Calculated properties

We ran r2SCAN+rVV10 on the band of the bend of CH bonded to two C and Hf (the 6th highest in wavenumber of 6 such; 6 modes per cell) at the reacting site before the step O-Hf(C5H5)2Cl* + H2O → O-Hf(C5H5)2(OH)* + HCl (earlier: HfCp2Cl2 binds at O-H and loses Cl as HCl) on α-cristobalite SiO2(101) with 4.9 single silanols per nm² (1.6 nm² cell) (remark: such values missed their lab check in r2SCAN+rVV10) and found that its intensity-weighted ⟨ν̃_harm⟩ is 839 cm^-1 and its harmonic frequency with H replaced by D is 645 cm^-1.